Computed values

TASK on r2SCAN+rVV10 geometries gives a shorted capacitor of polar (Pca21) Hf0.5Zr0.5O2 (111) between Ir(111) electrodes (6 cation planes thick, ordered alloy, fcc Ir strained to fit the film, abrupt single-domain model, polarization counted from cubic fluorite, with 1/2 N added for each outermost cation at its top interface, polarized toward the top interface) (remark: not checked against measurements) an E_⊥ in the film (normal to the film plane, negative if opposing P) of 1.1 MV/cm.
RPBE on r2SCAN+rVV10 geometries gives an orthorhombic (Pca2_1) ZrO2(001) ferroelectric capacitor with Ti-terminated TiN(111) electrodes at zero bias (8 cation planes thick, rock-salt TiN strained to fit the film, abrupt single-domain model, polarization counted from cubic fluorite, with 1/2 F added for each outermost cation at its top interface, polarized away from the top interface) (remark: not checked against measurements; a band edge is near the Fermi level in r2SCAN+rVV10, so carriers may spill into the film) an E_⊥ in the film (normal to the film plane, negative if opposing P) of -2.5 MV/cm.
LDA on r2SCAN+rVV10 geometries predicts that a shorted capacitor of wurtzite AlN (0001) between Ti-ended TiN(111) electrodes (8 cation planes thick, rock-salt TiN strained to fit the film, abrupt single-domain model, with 1 N added for each outermost cation at its top interface, polarized away from the top interface) (remark: not checked against measurements; an electrode reconstructed) has an E_⊥ in the film (normal to the film plane, negative if opposing P) of -6.7 MV/cm.
LDA on r2SCAN+rVV10 geometries predicts that a shorted capacitor of tetragonal (P4mm) PbZr0.5Ti0.5O3 (001) between Pt(001) electrodes (16 cation planes thick, ending in (Zr,Ti)O2 below and PbO above, ordered alloy, fcc Pt strained to fit the film, abrupt single-domain model, polarized away from the top interface) (remark: not checked against measurements) has an E_⊥ in the film (normal to the film plane, negative if opposing P) of -3.3 MV/cm.
RPBE on r2SCAN+rVV10 geometries predicts that an orthorhombic (Pca2_1) HfO2(001) ferroelectric capacitor with Mo-terminated MoN(0001) electrodes at zero bias (film: 8 cation layers, single domain, electrodes: NiAs-type MoN strained to film, interfaces: abrupt, polarization reference: cubic fluorite) (remark: not checked against measurements; the electrode is strained by up to 5.7%) has an E_⊥ in the film (normal to the film plane, negative if opposing P) of 3.6 MV/cm.
r2SCAN+rVV10 gives a polar Pca2_1 ZrO2(001) slab between the (110) faces of two molybdenum electrodes shorted together (8 cation planes thick, bcc Mo strained to fit the film, abrupt single-domain model, polarization counted from cubic fluorite, with 1/2 O removed for each outermost cation at its top interface, polarized away from the top interface) (remark: not checked against measurements) an E_⊥ in the film (normal to the film plane, negative if opposing P) of 0.4 MV/cm.
RPBE on r2SCAN+rVV10 geometries predicts that a short-circuited TiN(111)/Al0.67Sc0.33N(0001)/TiN(111) capacitor with a wurtzite film and Ti-terminated electrodes (8 cation planes, ordered alloy, zigzag minority-cation chains, rock-salt TiN matched to film, abrupt, single domain, Ta-for-metal swap in the first electrode plane at the top interface, polarized toward the top interface) (remark: not checked against measurements; the electrode is strained by up to 5.6%) has an E_⊥ in the film (normal to the film plane, negative if opposing P) of 4.8 MV/cm.
LDA on r2SCAN+rVV10 geometries gives a shorted capacitor of polar (Pca21) ZrO2 (001) between Zr-ended ZrB2(0001) electrodes (8 cation planes thick, AlB2-type ZrB2 strained to fit the film, abrupt single-domain model, polarization counted from cubic fluorite) (remark: not checked against measurements; the film became distorted at an interface) an E_⊥ in the film (normal to the film plane, negative if opposing P) of -2.4 MV/cm.
PBEsol on r2SCAN+rVV10 geometries gives a shorted capacitor of tetragonal (P4mm) PbZr0.5Ti0.5O3 (001) between Ag(001) electrodes (16 cation planes thick, ending in (Zr,Ti)O2 below and PbO above, ordered alloy, fcc Ag strained to fit the film, single domain, polarized away from the top interface) (remark: not checked against measurements; an interface reacted; a band edge may be pinned at the Fermi level) an E_⊥ in the film (normal to the film plane, negative if opposing P) of -3.9 MV/cm.
TASK on r2SCAN+rVV10 geometries predicts that an orthorhombic (Pca2_1) ZrO2(001) ferroelectric capacitor with C-terminated TaC(111) electrodes at zero bias (monodomain film of 8 cation layers, rocksalt TaC electrodes strained to the film lattice, sharp interfaces, P relative to cubic fluorite) (remark: not checked against measurements; an electrode reconstructed) has an E_⊥ in the film (normal to the film plane, negative if opposing P) of 2.0 MV/cm.
LDA on r2SCAN+rVV10 geometries predicts that a polar Pca2_1 Hf0.5Zr0.5O2(001) slab between the (110) faces of two tungsten electrodes shorted together (thickness 8 cation planes, ordered alloy, bcc W electrodes strained onto the film, abrupt single-domain, P with respect to cubic fluorite, top interface with its first electrode layer replaced by Mo, P directed toward the top) (remark: not checked against measurements) has an E_⊥ in the film (normal to the film plane, negative if opposing P) of 0.5 MV/cm.
TASK on r2SCAN+rVV10 geometries gives a shorted capacitor of polar (Pca21) Hf0.5Zr0.5O2 (001) between Pd(111) electrodes (8 cation planes thick, ordered alloy, fcc Pd strained to fit the film, abrupt single-domain model, polarization counted from cubic fluorite) (remark: not checked against measurements; the electrode is strained by up to 5.4%) an E_⊥ in the film (normal to the film plane, negative if opposing P) of 4.0 MV/cm.